DFT results

GGA-PBE predicts that the (11-20) surface of HgZnS2 (space group P3m1) (3.9 Å film) has an IP of 6.04 eV.
r2SCAN+D4 gives a sheet of Bi3SbS6 (remark: doubtful) an IP of 5.64 eV.